Crystal	Symmetry	System	Functional	Remark	Result
AlN (wurtzite), Si content 6.25% of cation sites, compensating cation vacancies 2.08% of cation sites	-	(0001) film at -3% biaxial strain, one quasi-random Al44Si3N48 cell	r2SCAN+rVV10	-	density 3.417 g/cm³; effective polar phonon frequency (perpendicular to c) 714 cm-1; effective polar phonon frequency (along c) 659 cm-1
gaseous HfCl(NMe2)3	-	name: chlorotris(dimethylamido)hafnium	ωB97M-V//ωB97X-D3(BJ)	the ion is at best metastable	Hf 5d share of the extra electron's orbital in the relaxed anion 61 %; Hf 6s share of the extra electron's orbital in the relaxed anion 23 %; share of the extra electron's orbital in the relaxed anion that lies outside the free atoms' occupied shells 5 %; root-mean-square radius of the extra electron's orbital in the relaxed anion 2.0 Å
V_O near the SiO₂/GaN interface on the polar faces of GaN	-	1.4 Å into the amorphous SiO2 from interface 2, the N face, (000-1), of GaN against SiO2, at a site bonded to 2 Si	TASK	one site in one model; one charge is only metastable; includes a wider rearrangement of the stack; not converged with the cell's size; the same calculation in HSE06 missed its lab check	transition level above valence band of GaN (+2/+1) 3.51 eV
amorphous mixed oxide of indium, gallium and zinc in the atomic proportions 2:1:1	-	O atom (bonded to 2 In, 1 Ga and 1 Zn; 3.47 Å from the defect) at an O vacancy (charge 0; the missing O was bonded to 2 In and 2 Zn; nearest metals Zn at 1.6 Å, In at 1.9 Å, In at 2.2 Å, Zn at 2.4 Å and In at 3.5 Å)	LAK on r2SCAN geometries	such values missed their lab check; a learned potential made the glass	quadrupole coupling C_Q of ¹⁷O -3.46 MHz
amorphous Ga-Zn oxide (Ga:Zn = 1:1)	-	Zn atom (with a share of the trapped electrons; neighbours O at 1.93, 2.08 and 2.14 Å; nearest metal Ga at 2.41 Å; 3.67 Å from the defect) at interstitial H (charge -1; as a hydroxyl; nearest metals Ga at 2.4 Å, Zn at 2.4 Å, Ga at 2.7 Å, Ga at 2.8 Å and Ga at 2.8 Å)	r²SCAN	not checked against measurements; a learned potential made the glass; metals trap two of the electrons, and in HSE06 such forms are almost never as stable as charge +1; includes a lasting rearrangement of the glass; without the cell's charged background, about 0.2 eV higher per unit of positive charge; with the core hole its sign may differ	initial-state Zn 1s binding-energy shift (relative to its element's mean in the defect-free film) 0.20 eV; initial-state Zn 1s binding-energy shift (relative to the same atom without the defect) 0.21 eV
zinc-blende ZnS	-	tin dopant on a zinc site (Sn_Zn), net spin 0 μB at charge +2 and 1 μB at charge +1	DD-r2SCAN	-	transition level above valence band (+2/+1) 1.86 eV; transition level below conduction band (+2/+1) 2.07 eV
rutile TiO₂	-	defect pair of a vacancy on the oxygen sublattice and an aluminum dopant on a titanium site (V_O–Al_Ti), charge +2, spin 1/2, about C1 symmetry, nucleus: Al with 5 O at 1.77 to 1.92 Å, part of the defect, 1.92 Å from the atom with the most spin	DD-PBE0 on HSE06 geometries	-	quadrupole coupling eQVzz/h of ²⁷Al 7.12 MHz; net spin on the atom (in its Voronoi cell) -0.008 electrons
*COOH → *CO₂ + *H on the Co/Si-terminated CoSi(100) facet	-	-	rev-vdW-DF2	-	O-H distance in the transition state (breaking bond) 1.41 Å; magnitude of the transition state's imaginary frequency (rigid slab) 1466 cm-1; net Bader charge on the adsorbate in the transition state -0.93 e; zero-point correction to the forward barrier -0.21 eV
β-Si3N4(0001) with 6.0 NH2 and 6.0 NH per nm²	-	etch step (*N)2(*NH)SiCl + HF(g) → (*N)2(*NH)SiF + HCl(g) (HF replacing Cl), 1.50 nm² cell	r2SCAN+rVV10	-	highest occupied level of the slab (after the step, with any gaseous product gone, relative to vacuum) -4.42 eV; lowest unoccupied level of the slab (after the step, with any gaseous product gone, relative to vacuum) -0.56 eV; change in the cell's outward dipole (after the step, with any gaseous product gone, from the surface before the step) 0.07 e Å
low quartz (SiO₂)	-	cadmium dopant on a silicon site (Cd_Si), net spin 1 μB at charge -1 and 0 μB at charge -2	r²SCAN	such values missed their lab check	relaxation energy (charge -1, from the geometry of charge -2) 0.67 eV; Huang Rhys factor (charge -1, from the geometry of charge -2) 15; effective phonon energy (charge -1, along the -1/-2 configuration coordinate) 28 meV; relaxation energy (charge -2, from the geometry of charge -1) 0.70 eV; Huang Rhys factor (charge -2, from the geometry of charge -1) 15; effective phonon energy (charge -2, along the -1/-2 configuration coordinate) 29 meV
H in place of O at the 180° domain wall on (010) in polar orthorhombic (Pca21) HfO2	-	with the tetragonal pattern kept and the polar layers in register, charge +1, defect at (0.25, 0.25, 0.25) of the non-polar parent's cell, 4-fold O site, one defect per 53 Å² of wall, wall moving with oxygen staying in its cation tetrahedron	r2SCAN+rVV10	not checked against measurements	barrier for the same area of wall without the defect 0.264 eV
near-interface oxygen vacancy in a-SiO₂/a-InGaZnO₄, structural model 2	-	0.5 Å into the amorphous InGaZnO4 from interface 2, at a site bonded to 2 In + 1 Si	TASK	one site in one model; shallow levels aren't counted; the defect moves or rebonds away from this site; a lower structure may be missing	stable charge with the Fermi level at the VBM of amorphous InGaZnO4 2 e; stable charge with the Fermi level at the CBM of amorphous InGaZnO4 0.00 e
hydroxylated monoclinic HfO2(-111), with 2.3 terminal OH and 2.3 bridging OH per nm²	-	surface Hf atom (bonded to 6 O, and to Cl of the adsorbate; 1.7 Å below the adsorbate-free surface's top heavy atom) beside the adsorbed product of the step O-H* + O-HfCl3* → (O)2HfCl2* + HCl (earlier: HfCl4 binds at O-H and loses Cl as HCl), coverage 0.76 per nm²	r2SCAN ΔSCF on r2SCAN+rVV10 geometries	its lab check passed, but had no case like this; the product may have lower forms; less sure for a transition metal in a compound	core-level Hf 4f7/2 binding-energy shift (relative to the substrate's own line) 0.35 eV; initial-state part of the Hf 4f7/2 shift (relative to the substrate's own line) 0.30 eV; final-state (screening) part of the Hf 4f7/2 shift (relative to the substrate's own line) 0.05 eV
one Zr atom on free-standing monolayer 1H-MoS2 with a vacancy of one Mo and all its six S neighbours	-	-	rev-vdW-DF2 on r2SCAN+rVV10 geometries	the same calculation in r2SCAN+rVV10 missed its lab check; the empty opening is metastable	binding energy (at its deepest site, against the free atom, positive if bound) 9.01 eV; energy relative to an adatom on the pristine sheet (at its deepest site) -5.61 eV
amorphous mixed oxide of indium, gallium and zinc in the atomic proportions 4:2:3	-	In atom (bonded to 6 O; 3.41 Å from the defect) at an O vacancy holding one H (charge +1; as H on metal; the missing O was bonded to 2 In and 1 Ga; nearest metals Ga at 1.6 Å, In at 2.1 Å, In at 2.9 Å, In at 3.1 Å and Ga at 3.2 Å)	LAK on r2SCAN geometries	such values missed their lab check, which had only other elements; a learned potential made the glass	quadrupole coupling C_Q of ¹¹⁵In 110 MHz
a-Si₄O₅N₂	-	one Ar atom	PBE0-D3(BJ) on r2SCAN+rVV10 geometries	not checked against measurements; a learned potential made the glass	solution energy at the lowest site (from the free gas, negative if bound, median over 5 cells) -0.04 eV
Si(001)-(2×1):H surface (termination intact outside the sites involved)	-	band of the Si-H stretch of SiH2 bonded to C and Ge (2 modes per cell) at the reacting site after the step SiH3CH3(g) → SiH2CH3* + H* (at the two atoms of one dimer (bare Ge and bare Ge)), 2.4 nm² cell	r2SCAN+rVV10	not checked against measurements; this method's intensities are noisy on Si and Ge, and weak ones by twofold or more; the product may have lower forms	infrared intensity (per cell, field normal to the surface) 33 km/mol
B(OH)₂-OSi(OH)₃ + OH⁻ reaction in water (B–O cleavage, borosilicate glass cluster model)	-	3 further explicit waters, etchant at 1 mol/L, associative path	LC-ωPBE-D3(BJ)/SMD//B3LYP-D4	this method missed its lab check	Gibbs energy of the reactant complex relative to the separated reactants (25 °C) -20.1 kJ/mol; Gibbs energy of the first transition state relative to the separated reactants (B-O forms and H transfer, 25 °C) 23.6 kJ/mol; Gibbs energy of the intermediate relative to the separated reactants (adduct, 25 °C) -29.0 kJ/mol; Gibbs energy of the second transition state relative to the separated reactants (B-O breaks, 25 °C) 20.9 kJ/mol; Gibbs energy of the product complex relative to the separated reactants (25 °C) -25.1 kJ/mol
3C-SiC (F-43m) with Sn on 0.926% of the Si sites (4.5×10²⁰ cm⁻³)	-	periodic array of neutral dopants, at the undoped r2SCAN lattice, no spin-orbit coupling	r²SCAN	the same calculation in HSE06 missed its lab check	theoretical change in the band gap on doping (between the host-like band edges) 0.001 eV
polar orthorhombic (Pca21) Hf0.5Zr0.5O2 with Ni on 6.25% of the cation sites and compensating vacancies on 3.12% of the O sites	-	stress-free, one quasi-random Hf15Zr15Ni2O62 cell, single domain, axis 1 the long one and 3 along the polarization as counted from fluorite	LDA	not checked against measurements; the gap is narrow, which makes responses unsure	piezoelectric constant e33 -0.96 C/m²; piezoelectric constant e31 -0.39 C/m²; piezoelectric constant e32 -1.10 C/m²; piezoelectric constant e15 0.04 C/m²; piezoelectric constant e24 0.75 C/m²
Al(C₂H₅)₃Cl* → Al(C₂H₅)₃* + Cl* on IrAl(110)	-	-	non-spin-polarized r2SCAN+rVV10//rev-vdW-DF2	the same calculation in rev-vdW-DF2 missed its lab check; these minima needn't be the lowest	forward barrier from the local minimum just before the transition state 0.182 eV; reverse barrier from the local minimum just after the transition state 0.018 eV
Zr₃O	No. 182	r2SCAN structure	LAK	-	ballistic conductance per area (across the (0001) plane) 0.468 ×10¹⁵ S/m²; ballistic conductance per area (across the (10-10) plane) 0.223 ×10¹⁵ S/m²; ballistic conductance per area (across the (11-20) plane) 0.225 ×10¹⁵ S/m²; ballistic conductance per area (across the (10-11) plane) 0.387 ×10¹⁵ S/m²
HfZrO4	Pc	Mn migration by the interstitial mechanism, an ordered alloy, path: the lowest for long-range travel along one line, charge 0	PBEsol	a change of spin could lower the barrier; a rival form or path lies close; the supercell may bias an open shell's anisotropy; not checked against measurements	lowest principal value of the saddle's elastic dipole less the ground state's orientation average (positive if it expands the crystal) -0.8 eV; middle principal value of the saddle's elastic dipole less the ground state's orientation average (positive if it expands the crystal) 4.8 eV; highest principal value of the saddle's elastic dipole less the ground state's orientation average (positive if it expands the crystal) 13.8 eV
clean (0001) face of α-phase Al₂O₃	-	band of the antisymmetric C-H stretch of CH3 bonded to Si (the lower in wavenumber of 2 such; 2 modes per cell) at the reacting site after the step SiMe3(NMe2) → SiMe3* + NMe2*, 1.4 nm² cell	rev-vdW-DF2	not checked against measurements; the product may have lower forms	infrared intensity (per cell, field normal to the surface) 8.0 km/mol